Simulation summary

| Formula | Symmetry | Case | Method | Remark | Result | measured |
|---|---|---|---|---|---|---|
| bare monoclinic HfO2(001) | - | C atom (in C6H15O3Si; bonded to 2 H, O and C; C-O 1.49 Å, C-C 1.50 Å) of reacted Si(OEt)4 (split into C6H15O3Si (on Hf and O) and C2H5O (on Hf)), coverage 0.95 per nm² | r2SCAN ΔSCF on r2SCAN+rVV10 geometries | its lab check passed, but had no case like this; the surface is metastable, as it has a lower form; other products may be lower | BE(C 1s) relative to E_vac of the surface prior to adsorption (single-line experimental calibration) 292.93 eV | - |
| 4H-silicon carbide | P6_3mc | Si self-interstitial, 4H polytype, charge +1, spin 1/2, about C1 symmetry, nucleus: Si with 3 C at 1.84 to 1.86 Å and 6 Si at 2.31 to 2.36 Å, part of the defect, 2.36 Å from the atom with the most spin | DD-PBE0 on HSE06 geometries | this charge is never the stable one; probably depends on the cell's size; sensitive to the k-mesh; the isotropic part lacks core polarization | ²⁹Si Fermi contact term -19.8 MHz; axial spin-dipolar term b of the ²⁹Si A-tensor (A∥ = a_iso + 2b) -2.77 MHz | - |
| [Cu(NH2OH)3]⁺ dissolved in water | - | trigonal planar, singlet, ligand bound by 3 amine N, protonated at O on N ×3; ligand, in any protonation state: hydroxylamine | B3LYP-D4/C-PCM with no outer waters | - | O–H bond length of the H with the most positive partial charge 0.975 Å; zero-point energy 335.9 kJ/mol; copper coordination number (CN) 3 | - |
| restructured form of amorphous Al2O3 with OH, subsequently with OH swapped for F at 5.4/nm² | - | recoil ejection of AlF from the surface, outward-normal kick to AlF (2× Al-O, 2× Al-F surface bonds, Al at −1.39 Å relative to the highest atom), 1.11 nm² cell area, 0 K, one trajectory, 12.31 eV recoil, fragment comprising the kicked atoms and ligands that remained bound to them, less any that dissociated | r2SCAN molecular dynamics | a learned potential made the glass | fragment rise at 7.52 fs 0.53 Å; fragment rise at 15.11 fs 1.02 Å; fragment rise at 24 fs 1.51 Å; fragment rise at 35.63 fs 2.03 Å; fragment rise at 51.49 fs 2.52 Å; fragment rise at 73.99 fs 3.02 Å | - |
| amorphous ternary oxide containing indium and gallium in a mole ratio of 3 to 1 | - | H atom (of a hydroxyl; nearest O at 1.000 and 1.73 Å; its O has Ga at 2.05 Å (which has 5 O), In at 2.20 Å (6 O), In at 2.47 Å (5 O)) at interstitial H (charge +1; as a hydroxyl; nearest metals Ga at 2.4 Å, In at 2.6 Å, In at 2.7 Å, In at 2.9 Å and In at 3.1 Å) | LAK on r2SCAN geometries | such values missed their lab check, which had only other elements; a learned potential made the glass | C_Q (e²qQ/h) of ²H 0.192 MHz; electric field gradient asymmetry parameter 0.04 | - |
| Ge(100)(2×1) with two H atoms per dimer (one on each Ge) | - | etch step (*Ge)Ge(OH)3 + HF(g) → *GeH + GeF(OH)3(g) (HF breaking the last Ge-Ge back bond; once the site has reacted with 2 H2O), simulation box with 1.28 nm² in-plane area | r2SCAN+rVV10 | may include the relief of strain in an etched pit | Δμ per cell along the outward normal (final minus initial surface, any gaseous product removed) -0.03 e Å | - |
| GaN (gallium nitride) | - | Mn–Sn complex (Mn_Ga–Sn_Ga), charge +1, spin 2, about C1 symmetry, nucleus: Ga with 4 N at 1.94 to 1.95 Å, 3.12 Å from the atom with the most spin, mean of 2 alike | HSE | the isotropic part lacks core polarization | isotropic hf interaction constant a of ⁶⁹Ga 13.9 MHz; dipolar hyperfine coupling T(⁶⁹Ga) (A∥ = A_iso + 2T) 0.95 MHz | - |
| MeOH adsorbed on amorphous Si3N4 with 4.3 F and 4.3 NH per nm² | - | adsorbed as the whole molecule, 0.86 per square nanometre | r2SCAN+rVV10 | not checked against measurements; one small patch, and a learned potential made the glass; the surface is metastable, as it has a lower form | E_ad (negative values indicate attraction to the surface) -0.71 eV | - |
| Co_6 cluster on the clean m-ZrO2(-111) surface | - | lowest-energy flat-lying configuration | r2SCAN+rVV10 | the flat form isn't level | shortest Co-Co internuclear distance in the cluster 2.25 Å; shortest adsorbate–O(surface) distance 1.89 Å; sum of the Bader charges of the cluster atoms 0.56 e; sum of the Hirshfeld spin moments of the cluster atoms 12.2 μB; energy to detach the cluster from the support with its shape held frozen (positive if bound) 7.47 eV | - |
| Co | Fm-3m | (557) surface, unreconstructed, vicinal to (111) | GGA-PBEsol | not checked against measurements | work function Φ 4.9 eV | Co (fcc, Fm-3m): work function 5 eV |
| breakdown of adsorbed Al(N(CH3)2)2Cl into surface-bound Al(N(CH3)2)Cl and N(CH3)2 fragments on the aluminum-terminated (100) face of NiAl | - | - | rev-vdW-DF2 | this method puts whole depositions too far uphill | Δ_rE for separately adsorbed species 0.05 eV | - |
| Ga_As defect near the HfO2-on-GaAs(110) interface | - | GaAs side of interface 1 (upper (110) face, against HfO2), 3.1 Å deep, coordinated by 4 Ga | HISS | one site in one model; a metastable level in HSE06; includes a wider rearrangement of the stack; not converged with the cell's size; the same calculation in HSE06 missed its lab check | ε(+2/+1) − E_VBM, GaAs 0.37 eV | - |
| O vacancy in the near-interface region of crystalline monoclinic ZrO2(001) on amorphous SiO2 | - | 3.5 Å into the amorphous SiO2 from interface 2, at a site bonded to 2 Si, Fermi level at the VBM of monoclinic ZrO2, against O2 molecules | HSE | one site in one model; not checked against measurements | ΔE_f, charge state +1 3.88 eV; ΔE_f, charge state 0 5.01 eV | - |
| otherwise clean Si0.75Ge0.25(001)-2×1 | - | band of the bend of SiH bonded to three Si (2 modes per cell) at the reacting site before the step Cl* + H* → HCl(g) (at neighbouring atoms of two dimers in one row (Si-Cl and Si-H)), 2.4 nm² cell | rev-vdW-DF2 | not checked against measurements | IR intensity per cell from the dynamic dipole normal to the surface 0.0 km/mol | - |
| amorphous ternary oxide containing indium and zinc in a mole ratio of 1 to 5 | - | Zn atom (bonded to 3 O and 1 H; to 4 O without the defect; 1.89 Å from the defect) at an O vacancy holding one H (charge +1; as H on metal; the missing O was bonded to 4 Zn; nearest metals Zn at 1.9 Å, Zn at 1.9 Å, Zn at 2.1 Å, Zn at 2.6 Å and Zn at 3.2 Å) | LAK on r2SCAN geometries | such values missed their lab check; a learned potential made the glass | ⁶⁷Zn NMR quadrupolar coupling parameter C_Q 26.4 MHz | - |
| wurtzite cadmium sulfide | P6_3mc | Pd interstitial | r2SCAN+rVV10 with HSE06 band edges | a lower state may be missing; such peaks were too low in GaN | photoluminescence peak energy for radiative recombination of a conduction-band electron with the defect in charge state +1 1.01 eV | - |
| elementary step SiHCl3* → SiHCl2* + Cl* on CoSi(100) (Co/Si termination) precovered with 1.9 ethylcyclopentadienyl (EtCp) per nm² | - | slab area 1.56 × 10⁻¹⁴ cm² per cell | harmonic transition-state theory on optB88-vdW//rev-vdW-DF2 | the same calculation in rev-vdW-DF2 missed its lab check on clean surfaces' barriers; any barrier to entering the layer is left out; DFT didn't follow the whole path | decadic logarithm of the reactive sticking coefficient at 300 °C in the absence of blocking by the layer -0.3 | - |
| the reaction CO* → C* + O* on Ru/Si-terminated CsCl-type RuSi(110) precovered with 6.2 CO per nm² | - | 0.97 nm² cell | harmonic transition-state theory on r2SCAN+rVV10//rev-vdW-DF2 | the same calculation in rev-vdW-DF2 missed its lab check on clean surfaces' barriers; the surface itself rearranges | log10 k_f(200 °C) in s⁻¹ -11.8; log10 k_f(300 °C) in s⁻¹ -7.6; log10 k_f(400 °C) in s⁻¹ -4.6; log10 of the reverse rate constant in s⁻¹ at 300 °C, per site at unit coverages -5.9; decadic logarithm of the reactive sticking coefficient at 300 °C in the absence of blocking by the layer -10.5 | - |
| breaking of the Hf-O bond in a cluster model of HfO2, Hf(OH)3-OHf(OH)3, on reaction with HF in the aqueous phase | - | 1 M etchant, 4 more waters treated explicitly, bond from the metal to the incoming group forms first | PBE0-D3(BJ)/SMD//B3LYP-D4 | this method missed its lab check; includes the metal's uptake of water; the metal may hold too few waters; forms with a further bridge, which can be much lower, were left out | Gibbs free energy of the product complex relative to the separated reactants at 25 °C -110.2 kJ/mol | - |
| amorphous ternary oxide containing gallium and zinc in a mole ratio of 1 to 2 | - | 10 non-hydroxyl O atoms (those within 4 Å of the defect) at interstitial H (charge +1; as a hydroxyl; nearest metals Zn at 2.4 Å, Zn at 2.5 Å, Ga at 2.6 Å, Zn at 2.7 Å and Ga at 3.4 Å) | r²SCAN | not checked against measurements; a learned potential made the glass; includes a lasting rearrangement of the glass; without the cell's charged background, about 0.2 eV higher per unit of positive charge | initial-state ⟨E_B(defect) − E_B(no defect)⟩ for the O 1s level of the same atoms -0.03 eV | - |
| substitutional Cl at the O site in a-InGaZnO with In:Ga:Zn = 4:2:3 | - | at an O site with original In–O bond lengths of 2.05, 2.10 and 2.11 Å, E_F at the CBM, referenced to ½Cl2 and ½O2 | r²SCAN | a learned potential made the glass; not checked against measurements; one site in one model; includes a lasting rearrangement of the glass | ΔE_f (charge +1) 1.05 eV | - |
| ScAl | Pm-3m | free-standing 0.64 nm diameter [110] nanowire, 8 atoms per repeat, as Al4Sc4, 300 K, current along the wire | RPBE on rescaled r2SCAN geometries | not checked against measurements | ballistic conductance G_b 4.38 G₀; G_ballistic/A 1.03 ×10¹⁵ S/m²; (G_bal/A)/(G_bal/A)_bulk 2.66; σ/σ_bulk (same constant τ) 2.21; relative contribution of the majority spin channel to the total ballistic conductance 43 % | - |
| rutile SnO2 | P42/mnm | Re on Sn's site, charge +2, spin 1/2, about D2h symmetry, nucleus: Sn with 6 O at 2.04 to 2.14 Å, 3.22 Å from the atom with the most spin, mean of 2 alike | PBEsol on HSE06 geometries | the isotropic part lacks core polarization | ¹¹⁹Sn isotropic hyperfine parameter -1487 MHz; anisotropic part (A∥ − a)/2 of the ¹¹⁹Sn hyperfine interaction -24.2 MHz | - |
| NbAl3 (niobium trialuminide) | I4/mmm | D0₂₂ type, tensile loading along [100] superimposed on 4 GPa hydrostatic pressure held fixed, remaining stresses relaxed, stress and strain referred to the pressurized reference state | r²SCAN | past the first instability in r2SCAN | lateral strain normal to both the tensile axis and [010] at 15% elongation 0.0 %; lateral strain normal to both the tensile axis and [010] at 16.2% elongation 0.3 %; lateral strain normal to both the tensile axis and [010] at 17.5% elongation 2.1 % | - |
| Mo | Im-3m | Al-B pair (Al on Mo's site and interstitial B), 108-site supercell, 4.77 Å apart, sharing 1 host neighbour, B beside 6 Mo | PBEsol on rescaled r2SCAN geometries | not checked against measurements; too high if a lone guest has a lower form; the interaction reaches far, so further shells and periodic images may matter | binding energy (positive for attraction) 0.342 eV | - |
| CH3NCH2 adsorbed on the Si-terminated Mo5Si3(110) surface | - | - | rev-vdW-DF2 | this method missed its lab check on binding energies | free energy of adsorption with harmonic vibrational contributions at 200 °C and 10 Pa -0.86 eV; free energy of adsorption with harmonic vibrational contributions at 300 °C and 10 Pa -0.57 eV; free energy of adsorption with harmonic vibrational contributions at 400 °C and 10 Pa -0.29 eV | - |
| Ta2N (ditantalum nitride) | P-3m1 | free-standing 0.47 nm diameter [2-1-10] nanowire, Ta2N2 per period, 4 atoms in total | RPBE on rescaled r2SCAN geometries | - | maximum atomic magnetic moment 0.26 μB; min. on-site moment μ_min (negative if antiparallel to μ_max) -0.26 μB; net total of the atom-resolved magnetic moments (4-atom cell) 0.00 μB | - |
| the reaction Ru(dmbd)(CO)3* → Ru(dmbd)(CO)2* + CO* on Ru(0001) precovered with 7.5 NH per nm² | - | 1.59 nm² cell, dmbd: 2,3-dimethylbutadiene | harmonic transition-state theory on r2SCAN+rVV10//rev-vdW-DF2 | the same calculation in rev-vdW-DF2 missed its lab check on clean surfaces' barriers; the layer has a lower arrangement that the search missed; may be too fast, as any rise to the separated fragments isn't counted | decadic logarithm of the reactive sticking coefficient at 300 °C in the absence of blocking by the layer 0.0 | - |
| Si (silicon) | - | Ta interstitial, charge state +2, 3 unpaired electrons | r²SCAN | - | separation between the tantalum atom and each of its 4 nearest silicon atoms 2.49 Å; spring constant along the Ta–Si axis for each of the 4 nearest Si atoms 7.7 eV/Å²; Ta–Si distance (5th to 10th nearest Si atoms) 2.79 Å; radial spring constant between tantalum and the 5th to 10th closest silicon atoms 3.1 eV/Å² | - |
| amorphous In-Ga-Zn oxide (In:Ga:Zn = 1:1:4) | - | Zn atom (bonded to 4 O; 3.46 Å from the defect) at an O vacancy holding two H (charge 0; as two H on metals; the missing O was bonded to 1 In, 1 Ga and 2 Zn; nearest metals Ga at 1.8 Å, Zn at 2.1 Å, In at 2.4 Å, Zn at 2.6 Å and Ga at 3.3 Å) | LAK on r2SCAN geometries | such values missed their lab check; a learned potential made the glass | ⁶⁷Zn NMR quadrupolar coupling parameter C_Q -19.9 MHz | - |
| the aqueous cleavage of the Si-Si bond of SiH2(SiH3)-SiH3 (a cluster model of silicon) by water | - | 1 further explicit water, in pure water, direct path with no adduct | PBE0-D3(BJ)/SMD//B3LYP-D4 | this method missed its lab check | Gibbs energy of activation at 25 °C taken as the largest increase from the reactants or any preceding minimum 156.1 kJ/mol; log10(k_Eyring/s⁻¹) per bond at 25 °C in pure water -14.6 | - |
| amorphous Ga-Zn oxide (Ga:Zn = 1:5) | - | O atom (bonded to 1 Ga and 2 Zn; 3.59 Å from the defect) at interstitial H (charge -1; as H on metal; nearest metals Zn at 1.7 Å, Zn at 1.8 Å, Zn at 2.8 Å, Zn at 3.3 Å and Zn at 3.4 Å) | r²SCAN | such values missed their lab check; a learned potential made the glass; usually not the lowest form at this charge | C_Q(¹⁷O) 4.41 MHz; electric field gradient asymmetry parameter 0.35 | - |